- H$_2$O(ads) → OH(ads) + H(ads) on MeCp-covered Ru(0001) (1.9 MeCp/nm²), 1.59 nm² cell: harmonic transition-state theory on RPBE//rev-vdW-DF2 (remark: any barrier to entering the layer is left out) log10 of the reaction probability per collision from the gas (300 °C, if the layer doesn't block it) -7.7
- reaction Mo(PhEt)2* → Mo(PhEt)* + PhEt* on Mo(110) precovered with 9.1 O per nm², 1.75 nm² cell, PhEt: ethylbenzene: harmonic transition-state theory on r2SCAN+rVV10//rev-vdW-DF2 (remark: the same calculation in rev-vdW-DF2 missed its lab check on clean surfaces' barriers; the path may rise further; any barrier to entering the layer is left out; only an estimate, as no saddle converged; may be too fast, as any rise to the separated fragments isn't counted) log10 of the reaction probability per collision from the gas (300 °C, if the layer doesn't block it) 0.0